DFT results

At the strained cells' stresses (r²SCAN+rVV10) level, ordered PbTe₀.₅Se₀.₅ in R-3m, no. 166 shows a longitudinal elastic modulus (AMSET input) of 87 GPa.
At the PBEsol level, Hg2GeSiP4 in I-4 (temperature: 300) shows a largest principal value of the PBEsol BTE lattice thermal conductivity tensor at room temperature of 3.27 W m⁻¹ K⁻¹, an orientation-averaged κ_ph at room temperature with all elements monoisotopic, from PBEsol Boltzmann transport of 3.12 W m⁻¹ K⁻¹, a PBEsol-BTE ratio of four-phonon to total scattering for heat-transporting modes at room temperature of 25.7 %, a phonon mean free path at 50% cumulative lattice thermal conductivity at room temperature (BTE, PBEsol) of 108.7 nm, a lattice thermal conductivity along the a axis at room temperature from the Boltzmann transport equation with the PBEsol functional of 3.27 W m⁻¹ K⁻¹ and a BTE-calculated LTC parallel to the b axis at room temperature using the PBEsol functional of 3.27 W m⁻¹ K⁻¹.
At the r²SCAN level, BaCs₄I₅ in I4/m, no. 87 shows a G-modulus of 4 GPa and a Young modulus of 11 GPa.
According to HSE06, ordered AgTe₀.₅S₁.₅ in Cc, no. 9 has a calculated lowest direct bandgap of 1.97 eV.